Calculated properties

* TiNbO4 (P-4m2, No. 115), using the TiGeO4 cell parameters: PBE density of electronic states g(E) within roughly 0.2 eV on either side of the Fermi level 0.523 states/eV per atom, spin polarisation near the Fermi level 93.66 %, largest local spin magnetic moment μ_spin 0.509 μB
* LiFeP (P4/nmm), +3% uniaxial strain along [001], other dimensions held: rSCAN density of electronic states g(E) within roughly 0.2 eV on either side of the Fermi level 0.487 states/eV per atom